{"formula": "AlGaInYN₄", "sg": "Pm, No. 6", "xc": "PBEsol", "V/N [A^3/atom]": 13.4}
{"formula": "chromium monogermanide (CrGe)", "sg": "P2₁3, No. 198", "xc": "MACE-MPA-0 (machine-learned potential)", "V/N [A^3/atom]": 13.8}